Si-I, point defect Ca_{i}, charge +1, spin 1/2, about C3v symmetry, nucleus: Si with 4 Si at 2.35 to 2.36 Å, 4.56 Å from the atom with the most spin, mean of 3 alike by PBEsol on HSE06 geometries (remark: probably depends on the cell's size; the isotropic part lacks core polarization) => isotropic part of the ²⁹Si hyperfine tensor -33.1 MHz, silicon-29 dipolar hyperfine coupling constant (A∥ − A_iso)/2 0.12 MHz